Pt₂S₃Se (space group Pm, monoclinic), on the lattice of Sn2S3Se
functional: vdW-DF-cx
theoretical energy gap: 0.77 eV

VNaK₂O₈ (space group I-42m, tetragonal)
functional: DD-RSH-CAM
theoretical energy gap: 6.11 eV